DFT results

Q: What does HSE06-D3(BJ)//r2SCAN+rVV10 with a ωB97M-V cluster correction give for the etch step (*C)3Si(OH) + HBr(g) → (*C)3SiBr + H2O(g) (HBr replacing OH) on (0001) face of 4H-SiC with every outermost silicon atom terminated by a single OH (0.98 nm² cell) (remark: r2SCAN+rVV10 missed its lab check on barriers; a higher saddle may lie on the way; on the hexagonally stacked one of this polytype's two terraces; the saddle covers only a later part of the step; the saddle covers only part of the step; the saddle may be that of another motion)?
A: The Ea,rev (from adsorbed products) is 2.35 eV.

Task: estimate the ωB97M-V/SMD//B3LYP-D4 result for the aqueous cleavage of the Si-O bond of Si(OSi(OH)3)(OH)2-OSi(OH)3 (a cluster model of SiO2) by OH⁻ (3 further explicit waters, etchant at 1 mol/L, associative path) (remark: this method missed its lab check).
Answer: electronic energy of the reactant complex relative to the isolated reactants -128.5 kJ mol⁻¹, ΔEel(separated reactants → TS1, Si–O formation + H transfer) -80.3 kJ mol⁻¹, electronic energy of the adduct intermediate relative to the separated reactants -109.6 kJ mol⁻¹, electronic energy change from the isolated reactants to transition state 2 (Si-O bond dissociation) -87.1 kJ mol⁻¹ and electronic energy of the product complex relative to the isolated reactants -111.1 kJ mol⁻¹

Task: estimate the r2SCAN+rVV10 result for an isolated slab with 6 metal-atom layers built from bulk ferroelectric Pca21 Hf0.5Zr0.5O2 in the (001) orientation (polar axis c, Hf and Zr in alternate planes, with 3 H2O taken up on each face and 1 × (H⁺ taken off on the positive face and H⁺ added on the negative face) per 26 Å² cell) (remark: not checked against measurements).
Answer: effective co-ordination number of cation layer 1, counting inwards from the face with positive bound polarisation charge 6.7, effective co-ordination number of cation layer 2, counting inwards from the face with positive bound polarisation charge 6.8, effective co-ordination number of cation layer 3, counting inwards from the face with positive bound polarisation charge 6.8, effective co-ordination number of cation layer 4, counting inwards from the face with positive bound polarisation charge 6.8, effective co-ordination number of cation layer 5, counting inwards from the face with positive bound polarisation charge 6.8 and effective co-ordination number of cation layer 6, counting inwards from the face with positive bound polarisation charge 6.9

Task: estimate the transition-state theory on r2SCAN on r2SCAN+rVV10 geometries result for one H2O molecule in porous organosilicate glass (SiCOH) with two methyl groups to three Si (modelled as Si27C18O45H54) (remark: the same calculation in r2SCAN+rVV10 missed its lab check on average over such films; the glass is a bond-switching model; uncertain by an order of magnitude or more; a real film may be far more permeable; in some cells one of the path's saddles is unconfirmed, so the barrier may be too low, or a lower path may be missing).
Answer: log₁₀[P/(mol m⁻¹ s⁻¹ Pa⁻¹)] for the dilute gas at 200 °C, 5-cell median -12.7 and log₁₀[P/(mol m⁻¹ s⁻¹ Pa⁻¹)] for the dilute gas at 400 °C, 5-cell median -12.8

Q: What does HSE06 hybrid DFT give for freestanding 1T-HfS2 monolayer with one Pt adatom?
A: The equilibrium charge state at midgap is 0.00 e, the upper end of the range of stable charges is 1 e and the q_min (stable charge states) is 0.00 e.

Task: estimate the transition-state theory on RPBE with r2SCAN+rVV10's prefactor result for a single Mo adatom on W_1ML/Mo(110) (pseudomorphic) (remark: not checked against measurements; the added element's arrangement is assumed).
Answer: rate constant k_hop(25 °C) per path, easiest direction 0.66 s⁻¹, rate constant k_hop(100 °C) per path, easiest direction 210 s⁻¹, rate constant k_hop(250 °C) per path, easiest direction 150000 s⁻¹ and rate constant k_hop(400 °C) per path, easiest direction 5.8e+06 s⁻¹

Task: estimate the HSE06 on r2SCAN geometries result for an O atom (bonded to 1 In, 1 Ga and 2 Zn; 3.08 Å from the defect) at interstitial H (charge -1; as H on metal; nearest metals In at 1.7 Å, In at 3.1 Å, In at 3.3 Å, Ga at 3.6 Å and Zn at 3.7 Å) in non-crystalline In–Ga–Zn oxide with [In]:[Ga]:[Zn] = 3:1:2 (remark: such values missed their lab check; a learned potential made the glass; usually not the lowest form at this charge).
Answer: ¹⁷O quadrupole coupling C_Q (eQV_zz/h) 2.32 MHz

Q: What does r2SCAN meta-GGA give for Ni migration by the vacancy mechanism in Rh (space group Fm-3m) (on Rh's site, paired with a vacancy of Rh) (remark: not checked against measurements)?
A: The 3D migration barrier is 1.63 eV, the peak energy of the highest impurity–vacancy exchange step, measured from the most strongly bound impurity–vacancy pair is 1.16 eV and the impurity–vacancy binding energy (positive if attractive) is 0.01 eV.

Q: What does r2SCAN ΔSCF give for Te on Si's site next to interstitial F in diamond cubic Si (space group Fd-3m) (charge +1, atom: Te with 4 Si at 2.60 to 2.87 Å, part of the defect) (remark: such values missed their lab check, which had only other elements; one k-point can split like atoms by about 0.3 eV)?
A: The Te 3d BE shift referenced to the tellurium-on-silicon defect with charge +2 is -0.65 eV, the initial-state Te 3d binding-energy shift with respect to the Te_Si defect with charge +2 is -0.71 eV and the Te 3d XPS shift due to final-state effects (referenced to tellurium substituting for silicon in the +2 charge state) is 0.06 eV.

Task: estimate the ωB97M-V/SMD//B3LYP-D4 result for the aqueous cleavage of the Si-N bond of Si(OPO(OH)2)(OH)2-NHSiH3 (a cluster model of nitride in phosphoric acid) by HF with H3O⁺ (3 further explicit waters, etchant at 1 mol/L, its parts already together, associative path) (remark: this method missed its lab check; ωB97M-V's Si-N barriers are far below those from measured etch rates).
Answer: free energy of activation ΔG_act (25 °C, max. rise from reactants or any prior minimum) 15.8 kJ mol⁻¹ and log10 of the pseudo-first-order Eyring rate constant per bond in s⁻¹ at 25 °C and 1 mol/L preassociated etchant 10.0

Q: What does LC-ωPBE-D3(BJ)/SMD//B3LYP-D4 give for the aqueous cleavage of the Si-O bond of Si(OSiH3)3-OH (a cluster model of SiO2) by two HF (3 further explicit waters, etchant at 1 mol/L, its parts already together, associative path) (remark: this method missed its lab check)?
A: The ΔG of the reactant complex vs. separated reactants (25 °C) is 28.6 kJ mol⁻¹, the Gibbs free energy change at 25 °C from the separated reactants to transition state 1 (Si-F bond-forming step) is 71.0 kJ mol⁻¹, the ΔG of the first intermediate (adduct) vs. separated reactants at 25 °C is 54.5 kJ mol⁻¹, the ΔG‡ of TS2 (2 H transfers) measured from the separated reactants at 25 °C is 53.4 kJ mol⁻¹, the Gibbs free energy of the second intermediate (adduct) relative to the separated reactants at 25 °C is 37.0 kJ mol⁻¹ and the Gibbs free energy of TS3 (Si-O bond cleavage) relative to the separated reactants at 25 °C is 49.5 kJ mol⁻¹.

Task: estimate the PBEsol on r2SCAN+rVV10 geometries result for Sc in place of Al paired with Sc in place of Al at the 180° domain wall on (10-10) in wurtzite AlN (the zigzag inversion boundary IDB*, charge 0, defect at (0.333, 0.667, 0) and (-0.667, -0.333, 0) of the non-polar parent's cell, one defect per 185 Å² of wall) (remark: not checked against measurements).
Answer: binding energy between defect and domain wall, Eb > 0 for attraction 0.083 eV and absolute energy difference between the two domains 0.000 eV

Q: What does transition-state theory on rev-vdW-DF2//r2SCAN+rVV10 give for the reaction Ta(NtBu)(NMe2)3 → C10H26N4Ta* + H* (by C-H scission; Ta(NtBu)(NMe2)3 = (tert-butylimido)tris(dimethylamido)tantalum) at a full inhibitor layer of aniline (bound by aniline → C6H6N* + ½ H2; 2.0 per nm²) on bare W(110) surface (1.48 nm² cell, gas at 10 Pa) (remark: not checked against measurements; assumes that the H is carried off; with estimated vibrations)?
A: The log10 of the site-normalised net rate (s⁻¹) at 150 °C, parallel reactions not considered is -0.4, the log10 of the site-normalised net rate (s⁻¹) at 250 °C, parallel reactions not considered is -1.6 and the log10 of the site-normalised net rate (s⁻¹) at 350 °C, parallel reactions not considered is -2.4.

Q: What does HSE06 hybrid DFT give for interstitial hydrogen near the interface between amorphous Al2O3 and the underlying amorphous In3GaZn2O8 (0.2 Å into the amorphous Al2O3 from interface 2, bonded to 1 O at charge +1, bonded to 1 Ga at charge -1) (remark: one site in one model; one charge is only metastable; this method missed its lab check; includes rebonding)?
A: The ΔQ = (Σ mi ΔR_i²)^½ between charge states +1 and -1 is 13.9 amu^½ Å.

Q: What does DFT (PBEsol) give for the polar Pca2₁ phase of Hf0.5Zr0.5O2 with 6.25 cat.% Gd and compensating vacancies on 1.56% of O sites ((001) film at +1% biaxial strain, one quasi-random Hf15Zr15Gd2O63 cell, uniform polarization reversal with oxygen crossing the cation planes, through Pbcm) (remark: not checked against measurements)?
A: The ferroelectric switching barrier is 149.3 meV per formula unit, the relative energy of the reversed state (initial state = 0, dopants not redistributed) is 4.0 meV per formula unit and the ferroelectric polarization Ps along c, half of the total reversal 2P_s is 67.1 μC/cm².

Task: estimate the r2SCAN ΔSCF on HSE06 geometries result for an O atom (bonded to 2 Si at 1.62 to 1.64 Å with an angle of 140°; 2.6 Å from the defect's centre; 5.1 Å into the amorphous SiO2 from the interface) at an O vacancy (charge 0; 5.6 Å into the amorphous SiO2 from the interface) in a stack of SiO2 on Si(111) (remark: atoms' shifts narrowly missed their lab check; one small model of the interface).
Answer: defect-induced shift in the O 1s binding energy of the same atom -0.33 eV

Task: estimate the r2SCAN meta-GGA result for Ni12CaB6 (space group R-3m) (r2SCAN structure).
Answer: ballistic-limit conductance per cross-sectional area, current crossing the (0001) plane 0.538 ×10¹⁵ S/m², ballistic-limit conductance per cross-sectional area, current crossing the (10-10) plane 0.523 ×10¹⁵ S/m², ballistic-limit conductance per cross-sectional area, current crossing the (11-20) plane 0.508 ×10¹⁵ S/m² and ballistic-limit conductance per cross-sectional area, current crossing the (10-11) plane 0.525 ×10¹⁵ S/m²

Q: What does CCSD(T)//PBE0-D3(BJ) give for the gas-phase reaction GeCl3(NEt2) → GeHCl3 + EtN=CHMe (remark: not checked against measurements)?
A: The reaction enthalpy at 298 K is 99.4 kJ mol⁻¹.

Task: estimate the r2SCAN meta-GGA result for an O atom (bonded to 2 In and 1 Ga at 1.89 to 2.15 Å) in amorphous In-Ga oxide (In:Ga = 1:2) (defect-free, quenched sample 1) (remark: such values missed their lab check; a learned potential made the glass).
Answer: ¹⁷O quadrupole coupling C_Q (eQV_zz/h) 4.90 MHz and EFG asymmetry parameter η 0.76

Q: What does PBEsol + defect scattering theory give for the point defect Cl(i) in TaAl3 (space group I4/mmm) (D022 structure) (remark: not checked against measurements; only the initial slope, as a whole at.% may add far less; spin-orbit coupling would change it; another form has nearly the same energy)?
A: The orientationally averaged specific residual resistivity (dilute limit) is 33.4 μΩ cm per at.%.

Task: estimate the rev-vdW-DF2 result for Al in place of one Ni atom in the top plane of the Ni-terminated δ-Ni2Si(100) surface (axes b < a < c) (remark: this method missed its lab check on pure metals).
Answer: E_seg (vs. equivalent site 4.4 Å deep, negative when this site is preferred) -0.95 eV

Task: estimate the DFT-LDA result for wurtzite-type GaN with calcium substituted on 16.7% and tantalum on 8.33% of the cation sites (stress-free, one quasi-random Ga36Ca8Ta4N48 cell, single domain) (remark: not checked against measurements).
Answer: elastic modulus C11 265 GPa, elastic modulus C12 127 GPa, elastic modulus C13 111 GPa, elastic modulus C33 252 GPa and elastic modulus C44 66 GPa

Task: estimate the r2SCAN+rVV10 result for the reaction Al* + F* + Al(CH3)3(g) → Al(CH3)* + AlF(CH3)2(g) at a top Al atom (originally bonded to 5 F) on alpha-AlF3 (01-12), 5-fold coordinated site (1.92 nm² cell) (remark: not checked against measurements; a state may be metastable).
Answer: reaction energy of the ligand's uptake 0.73 eV

Q: What does ωB97M-V//ωB97X-D3(BJ) give for the gas-phase dissociative electron attachment e⁻ + Rh(acac)2 → Rh(acac)⁻ + acac (acac: acetylacetonato) (remark: not checked against measurements; a ground state's spin is unsure; spin-contaminated)?
A: The thermodynamic energy threshold E_thr at 0 K is 3.40 eV.